When neutral interstitial Ga (Ga_i) in ordered Ga0.5Al0.5As0.25Sb0.75 (Cm, no. 8) (relative to the pure elements, supercell of 48 atoms) is calculated with optPBE-vdW (remark: doubtful: it includes the strain energy of another functional's geometry), the defect formation enthalpy ΔHf is 1.73 eV.

We ran HSE12s on CuHoAs2 (P4/nmm, no. 129) and found that its magnetization M is 0.99 μ_B/atom.